Simulation summary

formula  space group  system  theory  electron affinity [eV]
monoclinic Sc3GaN4(010)  #12  4.7 Å film  HSE12+SOC  2.41
monoclinic Cu2CdSiSSe3(010)  #8  11.9 Å film  r²SCAN  4.23